First-principles data

PBEsol ΔSCF on r2SCAN+rVV10 geometries predicts that an N atom (in C12H29N3Ta; bonded to 2 C and Ta; one of 2 alike) of reacted Ta(NtBu)(NEt2)3 (split into C12H29N3Ta (on O and Zr) and C4H10N (on Zr)) on clean (-111) face of ZrO2 in the monoclinic phase (surface concentration Γ = 0.56 nm⁻²) (remark: its lab check passed, but had no case like this; other products may be lower) has a core-level N 1s binding energy (from the vacuum level of the adsorbate-free surface, calibrated to one measured line) of 403.60 eV.
ωB97M-V/SMD//B3LYP-D4 predicts that the splitting of the Si–O linkage of Si(OH)3-OSi(NH2)3 (a molecular model of silicon oxynitride) by the HF2⁻ anion in aqueous media (3 additional explicit H₂O, etchant at 1 mol L⁻¹, associative reaction path) (remark: this method missed its lab check; the change with temperature is unreliable) has a Gibbs energy barrier at 80 °C (largest rise from the reactants or any minimum reached first) of 42.4 kJ/mol and a log10 of the Eyring rate per bond in s⁻¹ (80 °C, 1 mol/L of etchant) of 6.6.
r²SCAN predicts that an O atom (bonded to 3 In and 1 Zn; 2.79 Å from the defect) at interstitial H (charge -1; as a hydroxyl; nearest metals In at 2.6 Å, In at 2.7 Å, In at 2.7 Å, In at 2.7 Å and In at 2.7 Å) in In-Ga-Zn oxide (amorphous, 4:1:1 metal atomic ratio) (remark: not checked against measurements; a learned potential made the glass; the structure isn't a minimum in HSE06; it may ionize in a larger cell; metals trap two of the electrons, and in HSE06 such forms are almost never as stable as charge +1; without the cell's charged background, about 0.2 eV higher per unit of positive charge; with the core hole its sign may differ) has an initial-state O 1s binding-energy shift (relative to its element's mean in the defect-free film) of 0.03 eV and an initial-state O 1s binding-energy shift (relative to the same atom without the defect) of 0.09 eV.
r2SCAN+rVV10 on r2SCAN geometries gives brittle cleavage along a (100) sheet of Ga solutes occupying Mo lattice sites in Mo (No. 229) (gallium sheet concentration 2.52/nm², equivalent to 1 in every 4 primitive planar cells, neutral supercell, split at an interlayer distance of 1.58 Å) (remark: the same calculation in r2SCAN missed its lab check; r2SCAN probably overstates the clean faces' magnetism) a change in the relaxed work of separation per Ga atom (its segregation energy from the crystal to the new surface, negative if it embrittles) of -1.86 eV and a relative change in the relaxed work of separation (from the pure crystal's) of -10.0 %.
rev-vdW-DF2 predicts that SiH2 adsorbed on CsCl-type RuSi(110), Ru/Si termination, Si precoverage 14.4 nm⁻² (lateral cell area: 0.97 nm²) (remark: the surface itself rearranges) has a shortest bond from adsorbate Si to surface Si of 2.32 Å and a Si-H bond length within the adsorbate of 1.50 Å.
r2SCAN+rVV10 on rev-vdW-DF2 geometries predicts that an ordered monolayer of the sulfonic acid C18H38O3S (R-SO3H → RSO3* + H*, R = octadecyl, H* on a surface anion) on bare tetragonal SrTiO3(001), SrO-ended (remark: not checked against measurements; a small difference, which magnifies errors) has a reaction energy per added molecule (on going from 2.20 to 3.30 per nm², negative if favourable) of -4.3 eV and a reaction energy per added molecule (on going from 3.30 to 4.95 per nm², negative if favourable) of -3.7 eV.
r²SCAN gives Sn substituting for Ni at the Σ9 (221)[1-10] symmetric tilt grain boundary in CsCl-type NiAl (one solute atom per 0.74 nm²) (remark: not checked against measurements) a segregation energy from a substitutional site in bulk NiAl (negative if bound) (most stable site) of -1.95 eV.
a collision-limit estimate on r2SCAN-D4//PBE0-D3(BJ) gives the gas-phase reaction [IrCl(cod)]2 → 2 IrCl(cod) (cod: 1,5-cyclooctadiene) (remark: not checked against measurements) a log10 of an upper bound on the high-pressure rate constant in s⁻¹ (200 °C) of -7.0, a log10 of an upper bound on the high-pressure rate constant in s⁻¹ (300 °C) of -2.1 and a log10 of an upper bound on the high-pressure rate constant in s⁻¹ (400 °C) of 1.3.
CCSD(T)//ωB97X-D3(BJ) gives the reaction CrO2Cl2(g) + SiH2Cl2(g) → CrO2(SiHCl2)Cl(g) + HCl(g) (remark: not checked against measurements; a species has a lower, rearranged form) a reaction enthalpy at 298 K of 31.4 kJ/mol.
r²SCAN predicts that SiC (No. 216) (under uniaxial compression along [110], all other stress components relaxed) has a volume change (at 0.8% compressive strain) of -0.6 %, a volume change (at 2% compressive strain) of -1.5 %, a volume change (at 4% compressive strain) of -3.0 %, a volume change (at 6% compressive strain) of -4.5 %, a volume change (at 8% compressive strain) of -6.1 % and a volume change (at 10% compressive strain) of -7.8 %.
GGA-PBEsol gives randomly distributed substitutional Mo on Sc sites in Al3Sc (No. 221) (Sc-site fraction 23%, overall site fraction 5.8/100) a density of states at the Fermi level of 0.41 states/(eV atom).
HSE gives a complex of O substituting for N and Li substituting for Al in wurtzite AlN (No. 186) (charge 0, spin 1/2, about Cs symmetry, nucleus: O with 3 Al at 1.86 to 1.88 Å and 1 Li at 2.03 Å, part of the defect, 3.42 Å from the atom with the most spin) a principal ¹⁷O hyperfine value (smallest in size) of 0.51 MHz, a principal ¹⁷O hyperfine value (middle in size) of 0.55 MHz, a principal ¹⁷O hyperfine value (largest in size) of -1.39 MHz and a core-polarization part of the isotropic ¹⁷O hyperfine coupling of 0.34 MHz.